Computed values

HISS run on Si (silicon), Si vacancy, net magnetization 1 μB (q = +1), 0 μB (q = 0) (remark: the spin is unsure; may be wrong, to judge by measurements; this method missed its lab check) finished: (1+/0) donor level above the valence band = 0.52 eV, (1+/0) donor level below the conduction band = 0.90 eV
PBE0-D3(BJ)//ωB97X-D3(BJ) run on gas-phase dissociative ionization e⁻ + GeEtCl3 → GeCl3 + C2H5⁺ + 2 e⁻ (remark: not checked against measurements) finished: thermochemical onset at 0 K = 11.29 eV
RPBE on r2SCAN geometries run on interstitial Ir in amorphous Ta₂N, relaxation started from the biggest holes in the network, averaged over sites (remark: not checked against measurements; a learned potential made the glass) finished: solution energy relative to bulk Ir = -0.59 eV
binary-encounter-Bethe (BEB) theory on Hartree-Fock orbitals with an ωB97M-V threshold run on gaseous Al(iPr)Cl, name: chloro(isopropyl)aluminium (remark: not checked against measurements) finished: electron collisional ionisation rate coefficient in a Maxwellian plasma with kT_e = 2 eV = 6.7e-16 m³/s, electron collisional ionisation rate coefficient in a Maxwellian plasma with kT_e = 3 eV = 4.1e-15 m³/s, electron collisional ionisation rate coefficient in a Maxwellian plasma with kT_e = 5 eV = 2.3e-14 m³/s, electron collisional ionisation rate coefficient in a Maxwellian plasma with kT_e = 10 eV = 1.1e-13 m³/s
r2SCAN+rVV10 run on polar orthorhombic (Pca21) HfO2 with Nd on 6.25% of the cation sites and compensating vacancies on 1.56% of the O sites, stress-free, one quasi-random Hf30Nd2O63 cell (remark: not checked against measurements) finished: arithmetic mean of the Voigt and Reuss bulk moduli = 212 GPa, shear modulus G (VRH) = 108 GPa
r2SCAN+rVV10 run on one cobalt atom on free-standing monolayer 1H-WS₂ with oxygen in place of one sulfur of the upper face, binding site reached from above, in-plane periodic sheet, 81 atoms per cell excluding the adatom finished: top filled electronic level, measured from the vacuum level on the side where the atom sits = -4.55 eV, lowest unoccupied molecular orbital (LUMO) energy with respect to the vacuum on the atom's side of the sheet = -3.83 eV
RPBE//rev-vdW-DF2 run on CCHCHCHCC* → CCHCHCHC* + C* on Al/Sc-terminated Al₃Sc(111) (remark: not checked against measurements; an adsorbed atom has sunk below the surface) finished: reaction energy for separately adsorbed reactants and products = -0.21 eV
r²SCAN run on amorphous In-Ga-Zn oxide (In:Ga:Zn = 5:1:3), In atom (bonded to 5 O; to 6 O without the defect; 3.76 Å from the defect) at an O vacancy (charge +2; the missing O was bonded to 1 Ga and 2 Zn; nearest metals Zn at 2.4 Å, Ga at 2.5 Å, Zn at 2.7 Å, Zn at 3.0 Å and Zn at 3.4 Å) (remark: such values missed their lab check, which had only other elements; a learned potential made the glass; includes a lasting rearrangement of the glass) finished: QCC C_Q for In-115 = 317 MHz, quadrupolar asymmetry parameter ηQ = 0.38